r2SCAN molecular dynamics run on Si(111):Cl (1 Cl on each outermost Si), one impact of a neutral 50 eV Ar atom, at normal incidence onto a 0 K slab, aimed 0.1 Å from the highest Si, flight line 0.10 Å from Cl (2.1 Å above the top) and 0.10 Å from Si (at the top), depth below the top host atom, heights above it negative (remark: one trajectory, not a mean) finished: kinetic energy of the projectile (at 47.3 fs) = 1.24 eV, kinetic energy of the projectile (at 72.2 fs) = 1.22 eV, kinetic energy of the projectile (at 98.8 fs) = 1.21 eV, kinetic energy of the projectile (at 123.9 fs) = 1.22 eV, kinetic energy of the projectile (at 150.9 fs) = 1.23 eV, kinetic energy of the projectile (at 177.9 fs) = 1.23 eV